We ran HSE06 on the (010) face of Li5NBr2 [Immm] (9.0 Å film) and found that its calculated E_gap is 1.89 eV. When Co2HfGe2 [Fmmm] is calculated with r2SCAN, the calculated E_gap is 0.00 eV.